DFT results

Q: What does optPBE-vdW give for Mg4ZnCdSe6 (P1)?
A: The calculated energy band gap is 1.9 eV.

Q: What does PBEsol give for CdNaCs₂F₆ (Fm-3m, #225)?
A: The heat of formation is -2.3 eV atom⁻¹.

Task: estimate the r2SCAN result for SnInAlSrO₆ (R3, #146) (biaxially strained by +1% in the (11-20) plane) (remark: without LO-TO splitting).
Answer: highest phonon wavenumber at q = 0 (without LO–TO splitting) 596 1/cm

Task: estimate the r2SCAN result for Ga₃InGe₄O₁₄ (R-3m, #166).
Answer: heat of formation -1.7 eV atom⁻¹

Q: What does PBEsol give for Ga₂Se₃ (Cm, #8)?
A: The max. Γ phonon freq. (computed cell) is 301.5 1/cm.

Task: estimate the HSE06 result for Al₂GaInN₄ (I-42m, #121) (biaxially strained by -1.2% in the (001) plane).
Answer: calculated energy band gap 3.2 eV

Task: estimate the PBEsol result for Ca₅Sr₃As₄ (C2, #5).
Answer: polycrystalline transverse sound velocity 2.650 km s⁻¹ and Debye temperature from elastic constants 286.1 K

Task: estimate the r2SCAN result for Ba2H2O2ClBr (P3m1).
Answer: electron band mass 0.42 m0

Q: What does HSE06 give for GaZnMg₆ (Pm-3, #200)?
A: The lowest zone-center optical phonon frequency (negative if imaginary) is 79.53 1/cm.

Task: estimate the PBEsol result for Sn₂HgMgAsP₃ (P1, #1).
Answer: longitudinal sound velocity vl (polycrystalline) 4.319 km s⁻¹, polycrystalline transverse sound velocity 2.272 km s⁻¹ and Debye temperature from elastic constants 256.7 K

Task: estimate the r2SCAN result for MgTl2SiTe4 (I-42m) (-3% uniaxial strain along [100]).
Answer: calculated energy band gap 1.0 eV

Task: estimate the HSE06 result for In₃HfSc₂ (P4/mmm, #123).
Answer: atomic volume 22 Å³/atom

Task: estimate the HSE06 result for V3Ag4 (P6/mmm).
Answer: lowest zone-center optical phonon frequency (negative if imaginary) -156.3 1/cm

Task: estimate the PBEsol result for Al₃Ir₃ZrHf₂Mg₃ (Imm2, #44).
Answer: average high-frequency dielectric constant 18.61 and n∞ (orientational average) 4.314

Q: What does PET-OMat-S (machine-learned potential) give for MnNbTa (Imma, #74)?
A: The atomic volume is 16 Å³/atom.

Task: estimate the r2SCAN+D4 result for Zn₃CdSeTe₃ (Amm2, #38).
Answer: calculated energy band gap 0.7 eV

Task: estimate the PBEsol result for Sc₄PTe₄ (C2/m, #12).
Answer: lowest zone-center optical phonon frequency (negative if imaginary) 67.40 1/cm

Task: estimate the r2SCAN+D3(BJ) result for SnHf₂S₄TeSe (Cm, #8) (shear strain of +3.38% between the [100] and [010] directions).
Answer: lowest zone-center optical phonon frequency (negative if imaginary) 45.50 1/cm

Q: What does r2SCAN give for Zn₂K₃RbAs₂H₂ (Pm, #6)?
A: The lowest zone-center optical phonon frequency (negative if imaginary) is 49.37 1/cm, the average high-frequency dielectric constant is 5.159 and the n∞ (orientational average) is 2.271.

Q: What does HSE06 give for PdGe₂ (Pnnm, #58)?
A: The calculated energy band gap is 0.0 eV.

Q: What does HSE06 give for Y₃LaCa₃O₉ (R3, #146)?
A: The calculated energy band gap is 5.5 eV.

Task: estimate the WC result for Ga₂Ni₂YC (P4/mmm, #123) (remark: doubtful: it includes the strain energy of another functional's geometry).
Answer: heat of formation -0.3 eV atom⁻¹

Task: estimate the r2SCAN result for V₂Si (I4/mcm, #140) (lattice parameters set to Mo₂Si values).
Answer: lowest zone-center optical phonon frequency (negative if imaginary) 117.8 1/cm

Q: What does PBEsol give for NbAlO₄ (Cmmm, #65)?
A: The heat of formation is -2.9 eV atom⁻¹.